DFT results

- Zn3CoTe5 (P2_1/c): r²SCAN+rVV10 formation energy -0.35 eV per atom
- Tb6Al3Sb (Pmc2_1): r2SCAN density 7.09 g/cm³, energy above competing phases 40 meV/atom, states at Fermi level 0.83 per eV per atom
- Ca3CSe (Pnma): r2SCAN formation energy -0.78 eV per atom
- Hf5NbC6 (C2/m): r2SCAN formation energy -1.03 eV per atom
- MgSiO3 post-perovskite (Cmcm): HSE06 calculated band gap 7.03 eV [experimental value: MgSiO3 (enstatite, Pbca): band gap = 8.8 eV (300 K, normal-incidence specular reflectance)]
- Li2Be4SiP2 (I4/mmm): r2SCAN bulk modulus 72 GPa
- Fe3Co3Ga2 (Pmmm), (1 1 2) surface: r2SCAN work function 4.68 eV
- MgCo2O3 (P4/mmm): r²SCAN+U largest atomic moment 2.59 μB, magnetisation 0.00 T, lead of parallel spins over the best other order -77 meV per magnetic atom
- Co3Ni3Cu (P2/m): r2SCAN volume 10.7 Å³ per atom
- ScAlNb2Te6 (P-3m1): r²SCAN+rVV10 net magnetic moment 0.00 μB per atom
- NaCa2Se (P4/nmm): r2SCAN formation energy -1.13 eV per atom
- RbZnAlF6 (Imma): HSE06 calculated band gap 7.33 eV